Computed values

[PBEsol] RbScSe2O6 (P63mc), F substituting for O (4-fold site), 1 in 24: total spin magnetic moment of the cell = 1 Bohr magnetons, maximum spin magnetic moment on a single atom = 0.189 Bohr magnetons
[optPBE-vdW] Ba₂ZrTiN₄ (P4mm), neutral Zr-on-Ba antisite defect (14-fold site), 32-atom cell (remark: doubtful: the moment doesn't fit the electron count, so bands are partly filled on this k-mesh): total spin magnetic moment of the cell = 0.530 Bohr magnetons, maximum spin magnetic moment on a single atom = 0.066 Bohr magnetons
[r2SCAN] BaSb₂B₂O₇ (R32), substitutional Ge impurity at the Sb site, 1 in 8: total spin magnetic moment of the cell = 1 Bohr magnetons, maximum spin magnetic moment on a single atom = 0.117 Bohr magnetons
[r2SCAN+rVV10] Zn₂SiO₄-V, substitutional Au impurity at the Si site, 1 in 4: total spin magnetic moment of the cell = 1 Bohr magnetons, maximum spin magnetic moment on a single atom = 0.281 Bohr magnetons
[PBEsol] melilite-type Ba₂MgGe₂O₇, substitutional In impurity at the Ge site, 1 in 4: total spin magnetic moment of the cell = 1 Bohr magnetons, maximum spin magnetic moment on a single atom = 0.230 Bohr magnetons
[LDA] Ca₂PtO₄ (Pbam), substitutional F impurity at the O site (next to 2 Pt), 1 in 16: total spin magnetic moment of the cell = 0.999 Bohr magnetons, maximum spin magnetic moment on a single atom = 0.520 Bohr magnetons
[r2SCAN] CsSn₂Br₅ (Fmmm), neutral Br-site vacancy (4-fold site), 32-atom cell (remark: doubtful): total spin magnetic moment of the cell = 0.333 Bohr magnetons, maximum spin magnetic moment on a single atom = 0.097 Bohr magnetons
[r2SCAN+rVV10] CdZn₃S₃Se (Pma2), neutral Zn-site vacancy (next to 2 S and 2 Se), 32-atom cell (remark: doubtful: the moment doesn't fit the electron count, so bands are partly filled on this k-mesh): total spin magnetic moment of the cell = 0.889 Bohr magnetons, maximum spin magnetic moment on a single atom = 0.171 Bohr magnetons
[r2SCAN+rVV10] PbFe2P4O14 (P-1), neutral Pb-on-Fe antisite (site 2 of 2), 42-atom cell (remark: not the ground state): total spin magnetic moment of the cell = 16 Bohr magnetons, maximum spin magnetic moment on a single atom = 4.108 Bohr magnetons
[PBEsol] Cd₇ZnS₈ (Imm2), neutral Cd-site vacancy (site 2 of 4), 32-atom cell (remark: doubtful: the moment doesn't fit the electron count, so bands are partly filled on this k-mesh): total spin magnetic moment of the cell = 1.363 Bohr magnetons, maximum spin magnetic moment on a single atom = 0.124 Bohr magnetons
[r2SCAN+rVV10] NbNi3Se4 (P-43m), Pt substituting for Ni, 1 in 12 (remark: doubtful: the moment doesn't fit the electron count, so bands are partly filled on this k-mesh): total spin magnetic moment of the cell = 11.7 Bohr magnetons, maximum spin magnetic moment on a single atom = 0.806 Bohr magnetons
[LDA] In₇N₂P₃As₂ (Cm), substitutional Sn impurity at the As site (site 1 of 2), 25% Sn (remark: doubtful): total spin magnetic moment of the cell = 0.243 Bohr magnetons, maximum spin magnetic moment on a single atom = 0.044 Bohr magnetons